Calculated properties

## amorphous InGaZnO4, O atom (bonded to 3 In; 3.29 Å from the defect) at an O vacancy holding one H (charge -1; as H on metal; the missing O was bonded to 3 In and 1 Zn; nearest metals Zn at 1.6 Å, In at 2.0 Å, In at 2.3 Å, In at 2.5 Å and Ga at 3.6 Å)
HSE06 on r2SCAN geometries results
remark: such values missed their lab check; a learned potential made the glass; metals trap two of the electrons, and in HSE06 such forms are almost never as stable as charge +1
¹⁷O quadrupole coupling C_Q (eQV_zz/h): 5.07 MHz

## amorphous oxide with a metal composition of In:Ga:Zn = 2:1:1, O atom (bonded to 1 In and 3 Zn; 3.29 Å from the defect) at interstitial H (charge -1; as a hydroxyl; nearest metals Zn at 2.5 Å, Zn at 2.6 Å, In at 2.6 Å, In at 2.8 Å and Ga at 2.8 Å)
HSE06 on r2SCAN geometries results
remark: such values missed their lab check; a learned potential made the glass; metals trap two of the electrons, and in HSE06 such forms are almost never as stable as charge +1; includes a lasting rearrangement of the glass
¹⁷O quadrupole coupling C_Q (eQV_zz/h): -2.32 MHz

## amorphous In-Ga-Zn oxide (In:Ga:Zn = 2:2:1), O atom (bonded to 3 In and 1 Ga at 2.04 to 2.36 Å), defect-free, quenched sample 6
DFT (r2SCAN) results
remark: such values missed their lab check; a learned potential made the glass
¹⁷O quadrupole coupling C_Q (eQV_zz/h): 2.88 MHz
asymmetry parameter η of the electric field gradient tensor: 0.60

## amorphous oxide with a metal composition of In:Ga:Zn = 1:2:1, O atom (bonded to 1 In, 1 Ga and 1 Zn; 2.84 Å from the defect) at an O vacancy holding two H (charge 0; as two H on metals; the missing O was bonded to 3 In; nearest metals In at 2.1 Å, In at 2.1 Å, In at 2.1 Å, Ga at 3.2 Å and Zn at 3.7 Å)
LAK on r2SCAN geometries results
remark: such values missed their lab check; a learned potential made the glass
¹⁷O quadrupole coupling C_Q (eQV_zz/h): 3.93 MHz

## amorphous In-Ga-Zn oxide (In:Ga:Zn = 5:1:6), O atom (bonded to 1 In and 3 Zn; 3.67 Å from the defect) at interstitial H (charge +1; as a hydroxyl; nearest metals Zn at 2.5 Å, Zn at 2.6 Å, In at 2.6 Å, In at 2.6 Å and In at 2.8 Å)
HSE06 on r2SCAN geometries results
remark: such values missed their lab check; a learned potential made the glass
¹⁷O quadrupole coupling C_Q (eQV_zz/h): -3.95 MHz

## amorphous oxide with a metal composition of In:Ga:Zn = 1:1:2, O atom (bonded to 1 In and 3 Zn; to 1 In, 1 Ga and 2 Zn without the defect; 2.70 Å from the defect) at an O vacancy holding one H (charge +1; as H on metal; the missing O was bonded to 1 In, 1 Ga and 2 Zn; nearest metals Zn at 1.9 Å, Ga at 1.9 Å, In at 2.2 Å, Zn at 2.4 Å and In at 3.4 Å)
DFT (r2SCAN) results
remark: such values missed their lab check; a learned potential made the glass
¹⁷O quadrupole coupling C_Q (eQV_zz/h): 2.01 MHz
asymmetry parameter η of the electric field gradient tensor: 0.19

## amorphous oxide with a metal composition of In:Ga:Zn = 10:1:1, O atom (bonded to 4 In at 2.15 to 2.29 Å), quenched sample no. 1, free of defects
HSE06 on r2SCAN geometries results
remark: such values missed their lab check; a learned potential made the glass
¹⁷O quadrupole coupling C_Q (eQV_zz/h): 1.20 MHz

## a-InZnO (In:Zn = 1:3), O atom (bonded to 1 In and 2 Zn; to 1 In and 3 Zn without the defect; 3.18 Å from the defect) at an O vacancy (charge +2; the missing O was bonded to 1 In and 3 Zn; nearest metals Zn at 1.9 Å, In at 2.6 Å, Zn at 2.7 Å, Zn at 2.7 Å and Zn at 3.1 Å)
DFT (r2SCAN) results
remark: such values missed their lab check; a learned potential made the glass
¹⁷O quadrupole coupling C_Q (eQV_zz/h): -4.76 MHz
asymmetry parameter η of the electric field gradient tensor: 0.49

## a-InZnO (In:Zn = 1:1), O atom (of a hydroxyl; neighbours In at 2.20 Å (which has 4 O), In at 2.24 Å (6 O), In at 2.27 Å (5 O); H at 1.007 Å; 1.01 Å from the defect) at interstitial H (charge -1; as a hydroxyl; nearest metals Zn at 2.3 Å, In at 2.5 Å, In at 2.6 Å, In at 2.8 Å and In at 2.8 Å)
DFT (r2SCAN) results
remark: such values missed their lab check; a learned potential made the glass; metals trap two of the electrons, and in HSE06 such forms are almost never as stable as charge +1; includes a lasting rearrangement of the glass
¹⁷O quadrupole coupling C_Q (eQV_zz/h): -4.05 MHz
asymmetry parameter η of the electric field gradient tensor: 0.52

## amorphous oxide with a metal composition of In:Ga:Zn = 5:1:3, O atom (bonded to 2 In and 2 Zn at 1.89 to 2.32 Å), quenched sample no. 3, free of defects
DFT (r2SCAN) results
remark: such values missed their lab check; a learned potential made the glass
¹⁷O quadrupole coupling C_Q (eQV_zz/h): 0.64 MHz
asymmetry parameter η of the electric field gradient tensor: 0.62

## amorphous oxide with a metal composition of In:Ga:Zn = 4:1:1, O atom (bonded to 3 In and 1 Ga; to 2 In and 1 Ga without the defect; 3.09 Å from the defect) at interstitial H (charge +1; as a hydroxyl; nearest metals Zn at 2.3 Å, In at 2.6 Å, Ga at 2.7 Å, In at 2.7 Å and In at 2.9 Å)
DFT (r2SCAN) results
remark: such values missed their lab check; a learned potential made the glass; includes a lasting rearrangement of the glass
¹⁷O quadrupole coupling C_Q (eQV_zz/h): 3.25 MHz
asymmetry parameter η of the electric field gradient tensor: 0.23

## a-InGaO (In:Ga = 1:1), O atom (bonded to 1 In and 2 Ga; 3.32 Å from the defect) at interstitial H (charge +1; as a hydroxyl; nearest metals In at 2.7 Å, In at 2.7 Å, Ga at 2.8 Å, In at 2.8 Å and In at 2.9 Å)
HSE06 on r2SCAN geometries results
remark: such values missed their lab check; a learned potential made the glass; includes a lasting rearrangement of the glass
¹⁷O quadrupole coupling C_Q (eQV_zz/h): 4.70 MHz

## a-InZnO (In:Zn = 5:1), O atom (bonded to 4 In; to 5 In without the defect; 3.57 Å from the defect) at an O vacancy (charge 0; the missing O was bonded to 3 In and 1 Zn; nearest metals In at 1.8 Å, Zn at 2.4 Å, In at 2.6 Å, In at 2.7 Å and In at 3.0 Å)
HSE06 on r2SCAN geometries results
remark: such values missed their lab check; a learned potential made the glass; it may ionize in a larger cell
¹⁷O quadrupole coupling C_Q (eQV_zz/h): -1.82 MHz

## amorphous In-Ga oxide (In:Ga = 2:1), O atom (bonded to 3 In and 1 Ga; to 4 In without the defect; 2.70 Å from the defect) at interstitial H (charge -1; as H on metal; nearest metals In at 1.9 Å, In at 1.9 Å, In at 2.8 Å, In at 3.0 Å and In at 3.3 Å)
DFT (r2SCAN) results
remark: such values missed their lab check; a learned potential made the glass; usually not the lowest form at this charge; includes a lasting rearrangement of the glass
¹⁷O quadrupole coupling C_Q (eQV_zz/h): -1.80 MHz
asymmetry parameter η of the electric field gradient tensor: 0.83

## a-InZnO (In:Zn = 1:2), O atom (bonded to 4 Zn; 3.00 Å from the defect) at an O vacancy holding one H (charge +1; as H on metal; the missing O was bonded to 1 In and 3 Zn; nearest metals Zn at 1.6 Å, Zn at 2.3 Å, In at 2.3 Å, Zn at 2.9 Å and Zn at 3.6 Å)
DFT (r2SCAN) results
remark: such values missed their lab check; a learned potential made the glass; includes a lasting rearrangement of the glass
¹⁷O quadrupole coupling C_Q (eQV_zz/h): 2.35 MHz
asymmetry parameter η of the electric field gradient tensor: 0.63

## amorphous oxide with a metal composition of In:Ga:Zn = 3:2:1, O atom (bonded to 2 Ga and 1 Zn at 1.83 to 2.03 Å), quenched sample no. 2, free of defects
HSE06 on r2SCAN geometries results
remark: such values missed their lab check; a learned potential made the glass
¹⁷O quadrupole coupling C_Q (eQV_zz/h): 5.38 MHz